Computed values

Q: What does HSE06 give for Ag2O6PV (No. 12) (+2% biaxial strain in the (100) plane)?
A: The computed smallest direct gap is 3.468 eV, the energy relative to the unstrained cell is 5.167 meV/atom and the mean in-plane stress, positive in tension is 3.487 GPa.

When unstrained O2Si (phase not stated) is measured, the refractive index is 1.55 (average index). When unstrained O2Si (α-quartz, P3121) is measured, the exciton binding energy is 0.6 eV (single crystal, approximate, absorption edge minus first exciton peak).
Q: What does HSE06+BSE give for O2Si (No. 182) (-3% uniaxial strain along [1-100])?
A: The binding energy of the lowest direct exciton is 1.340 eV and the refractive index at 589 nm with excitons is 1.529.

Q: What does LDA give for a sheet of CrSe2 (remark: not the ground state)?
A: The lowest optical phonon at the zone centre (negative if imaginary) is 146.6 cm⁻¹.

Q: What does rVV10 give for C8H18As2O4 (C2/m)?
A: The formation energy is -0.36 eV/atom.

Q: What does PBEsol give for ClFeLaNb2O7 (No. 123)?
A: The magnetic moment is 0.35 μB/atom.

Task: estimate the LDA result for Ti3Co4Al (P4/mmm).
Answer: density of states within about 0.2 eV of the Fermi level 1.047 states/eV per atom, spin polarisation near the Fermi level 7.88 % and largest spin moment on one atom 0.412 μB

Task: estimate the PBEsol result for Cs2KSnOF5 (I4mm) (remark: doubtful).
Answer: hole mass (harmonic mean over directions) 2.388 m_e

Task: estimate the LDA result for CO2 (P42/mnm).
Answer: electron effective mass 0.84 m_e

Task: estimate the PBEsol result for Cs2AgCuBr6 (I4/mmm) (+3% biaxial strain in the (001) plane, other dimensions held).
Answer: energy relative to the unstrained cell 8.298 meV/atom and mean in-plane stress, positive in tension 1.336 GPa

Q: What does rev-vdW-DF2 give for dolomite (C2CaMgO6) (+1.6% uniaxial strain along [11-20], other dimensions held)?
A: The energy relative to the unstrained cell is 1.494 meV/atom and the uniaxial stress, positive in tension is 3.063 GPa.

Q: What does SevenNet-l3i5 (machine-learned potential) give for CuIrO4 (No. 65)?
A: The volume is 10.7 Å³/atom.

Task: estimate the PBEsol result for C2SiTi (No. 186).
Answer: shear modulus (Hill average) 71.78 GPa, Young's modulus (Hill average) 191.1 GPa, elastic constant C11 342.2 GPa, elastic constant C12 119.2 GPa and elastic constant C13 101.6 GPa

Q: What does PBEsol give for AsSbY2 (No. 156) (at 6 GPa)?
A: The volume is 24.7 Å³/atom.

Task: estimate the OFR2 result for Ni5GaP (P4/mmm).
Answer: density of states within about 0.2 eV of the Fermi level 0.177 states/eV per atom

Task: estimate the r2SCAN+SOC result for Mo5Ta2 (No. 139).
Answer: density of states within about 0.2 eV of the Fermi level 0.476 states/eV per atom

Q: What does PBEsol give for Pb2SnZr3O9 (Cmmm)?
A: The computed band gap is 2.09 eV.

Q: What does SevenNet-l3i5 (machine-learned potential) give for AuF6Sb (No. 225)?
A: The bulk modulus is 23 GPa.

Q: What does MN12-SX give for Co2MgTa (No. 225)?
A: The magnetic moment is 0.25 μB/atom.

Task: estimate the r2SCAN result for AsO4Sc4 (No. 87).
Answer: formation energy -3.04 eV/atom

Q: What does HSE06 give for zinc-blende AlN (at 6 GPa)?
A: The electron effective mass is 0.36 m_e.

Q: What does r2SCAN give for FeNb2Ta3 (No. 65) (spins alternating (110) planes)?
A: The density is 12.85 g/cm³ and the mean distance to the nearest neighbour is 2.758 Å.

Q: What does LDA give for Nb2Ni3Si4 (No. 164)?
A: The density of states within about 0.2 eV of the Fermi level is 0.383 states/eV per atom.

Task: estimate the PBEsol result for Hg3Mg3Se5Te (No. 156).
Answer: lowest optical phonon at the zone centre (negative if imaginary) 15.21 cm⁻¹

Q: What does PBEsol give for FeInSc2 (No. 123)?
A: The formation energy is -0.36 eV/atom.